Simulation summary

| compound | symmetry | case | theory | remark | result |
|---|---|---|---|---|---|
| a Si dangling bond (backed by one Ge, one O and one Si) near the interface of HfO2/SiO2 on Si0.75Ge0.25(001) strained to Si | - | 0.6 Å into the Si0.75Ge0.25 from interface 1, the upper (001) face of Si0.75Ge0.25 against SiO2, total charge 0, reaction: Si• + H2O → Si-OH + H | RPBE | one path at one site in one model; the released atom ends up bonded, not free; an end point may not be fully relaxed; the path dips below its start; not checked against measurements | initial-state energy relative to the isolated neutral dangling bond and gas-phase H₂O 0.52 eV |
| Cl diffusion along the coincidence-site-lattice interface between Cu(111) and β-Si₃N₄(0001) | - | periodic interface cell with 9:1 surface cells, 0° between the lattices, Si₃N₄ strain -0.3% × -0.3% | GGA-PBEsol | the same calculation in r2SCAN missed its lab check; an idealized interface; may depend on the cell's width | migration energy of the Cl interstitial or interstitialcy along [1̄01] 1.40 eV; migration energy of the Cl interstitial or interstitialcy along [12̄1] 1.40 eV |
| O₃ adsorbed at the bare (100) facet of TiC | - | intact molecule, surface coverage 0.82 nm^-2 | r2SCAN+rVV10 | this method missed its lab check; at best metastable, as a reacted form is lower in r2SCAN+rVV10 | adsorption energy (negative if bound) -2.40 eV |
| cleavage of hydrogen from surface-bound HCN, with CN and H both staying adsorbed, on NiAl(100) terminated by aluminum | - | - | rev-vdW-DF2 | not checked against measurements | ΔEr (each adsorbed species calculated separately) 0.20 eV |
| hydroxylated monoclinic HfO2(-111), with 2.3 terminal OH and 2.3 bridging OH per nm² | - | band of the scissor of CH2 bonded to Al and C (2 modes per cell) at the reacting site after the step O-H* + AlEt3 → O-AlEt2* + C2H6, 1.3 nm² cell | r2SCAN+rVV10 | such values missed their lab check in r2SCAN+rVV10; the product may have lower forms | intensity-weighted average harmonic wavenumber 1434 cm⁻¹; harmonic wavenumber ν̃ of the deuterated analogue (D instead of H) 1048 cm⁻¹ |
| cleavage of fluorine from surface-bound AlFI, with AlI and F both staying adsorbed, on Ni₂Al₃(101̄1) terminated by aluminum | - | - | r2SCAN+rVV10//rev-vdW-DF2 | the same calculation in rev-vdW-DF2 missed its lab check | Ea from the adsorbed reactant 0.24 eV |
| amorphous Ga-Zn oxide (Ga:Zn = 1:2) | - | Zn atom (neighbours O at 1.90, 1.96 and 2.09 Å; nearest metal Ga at 2.57 Å; 1.41 Å from the defect) at an O vacancy (charge +1; the missing O was bonded to 2 Ga and 1 Zn; nearest metals Zn at 1.4 Å, Ga at 2.1 Å, Ga at 2.5 Å, Ga at 2.7 Å and Ga at 3.3 Å) | r²SCAN | not checked against measurements; a learned potential made the glass; the isotropic part lacks core polarization; this form is never the stable one in HSE06 | A_iso(⁶⁷Zn) 109 MHz; ⁶⁷Zn hyperfine coupling Axx (smallest-magnitude principal value) 95.0 MHz; ⁶⁷Zn hyperfine principal value (intermediate in magnitude) 106 MHz; ⁶⁷Zn hyperfine coupling Azz (largest-magnitude principal value) 125 MHz |
| HfZrO4 | Pc | Sc on Hf's site next to Ti on Hf's site, polar orthorhombic phase, Hf and Zr in alternate (001) planes, charge 0, spin 1/2, about C1 symmetry, nucleus: O with 1 Ti at 1.86 Å, 1 Zr at 2.26 Å and 1 Hf at 2.41 Å, 2.4 Å from the atom with the most spin | r2SCAN on HSE06 geometries | a lower, rearranged state exists; the sign means little, as η is near 1 | CQ(¹⁷O) 2.50 MHz |
| interface diffusion of Ta along the Cu(111)‖3C-SiC(111) coincidence interface (Si-terminated 3C-SiC) | - | periodic interface cell with 13:9 surface cells, 13.9° between the lattices, SiC strain -1.4% × -1.4% | GGA-PBEsol | the same calculation in r2SCAN missed its lab check; an idealized interface | migration barrier of the Ta_Cu–V_Cu complex in the [1̄01] direction 2.03 eV; migration barrier of the Ta_Cu–V_Cu complex in the [12̄1] direction 2.03 eV |
| bare W(110) | - | I atom (bonded to 3 W of the surface) of reacted HI (split into I (on W) and H (on W)), coverage 0.88 per nm² | PBEsol ΔSCF on r2SCAN+rVV10 geometries | not checked against measurements; other products may be lower | I 3d5/2 BE shift (after adding the work function of the surface without adsorbates, reference: I attached to H in HI vapor) -2.32 eV |
| o-Hf₀.₅Zr₀.₅O₂(100) on a-SiO₂ | - | Zr atom (bonded to 6 O at 1.99 to 2.47 Å; 2.3 Å from the defect's centre; 1.5 Å into the orthorhombic Hf0.5Zr0.5O2 from the interface) at an O vacancy (charge +2; 0.4 Å into the orthorhombic Hf0.5Zr0.5O2 from the interface) in a stack | HSE06 ΔSCF | atoms' shifts narrowly missed their lab check; one small model of the interface; the alloy is an ordered stand-in | ΔBE Zr 3d vs. the mean reference line in pristine orthorhombic Hf₀.₅Zr₀.₅O₂ 0.91 eV |
| rutile tin dioxide | P4₂/mnm, tetragonal | Pd_Sn center, charge -1, spin 1/2, about C2h symmetry, nucleus: O with 1 Pd at 2.04 Å and 2 Sn at 2.05 Å, 2.04 Å from the atom with the most spin, mean of 2 alike | r2SCAN on HSE06 geometries | in a test radical the isotropic part was over 25% off the all-electron value | ¹⁷O Fermi contact term -22.3 MHz; ¹⁷O dipolar hyperfine coupling T (A∥ = a_iso + 2T) -2.87 MHz |
| one HF molecule on free-standing monolayer 1H-MoS2 with a vacancy of one Mo and three of its S neighbours (cut from the upper face) | - | - | HSE06-D3(BJ) on r2SCAN+rVV10 geometries | r2SCAN+rVV10 missed its lab check on the few such cases measured; the defect has reconstructed, with an atom moved to another site; one such state, which may not be the lowest | dissociative adsorption energy E_ads,diss, referenced to the gas-phase molecule -0.27 eV |
| CoAl(110)/Pca2_1-Hf₀.₅Zr₀.₅O₂(001)/CoAl(110) heterostructure under short-circuit boundary conditions | - | 8 cation planes thick, ordered alloy, CsCl-type CoAl strained to fit the film, abrupt single-domain model, polarization counted from cubic fluorite, polarized from bottom to top, with one O vacancy in the outermost layer at the bottom interface, one per 79 Å², neutral cell | r2SCAN+rVV10 | not checked against measurements; the electrode is strained by up to 6.9% | uncorrected E_vac relative to O₂ at 0 K 4.17 eV; defect-induced change in total Bader electron population of the bottom electrode's host atoms 1.17; electron donation from the defect to the top electrode (TE) atoms by Bader partitioning -0.02 |
| amorphous indium-gallium oxide (1:2 In:Ga) | - | O atom (bonded to 1 In and 2 Ga; 2.64 Å from the defect) at interstitial H (charge -1; as H on metal; nearest metals Ga at 1.7 Å, Ga at 1.9 Å, In at 3.3 Å, Ga at 3.4 Å and Ga at 3.4 Å) | r²SCAN | not checked against measurements; a learned potential made the glass; usually not the lowest form at this charge; without the cell's charged background, about 0.2 eV higher per unit of positive charge; with the core hole its sign may differ | initial-state ΔBE(O 1s) vs. the O mean in the defect-free film -0.40 eV; O 1s binding energy shift in the initial-state approximation, relative to the same atom without the defect -0.20 eV |
| single molybdenum adatom on Cu(111) whose surface layer is a quarter Co | - | - | GGA-PBEsol | functionals disagree on its spin; the added element's arrangement is assumed | energy change upon incorporation by exchange with a surface atom -1.197 eV |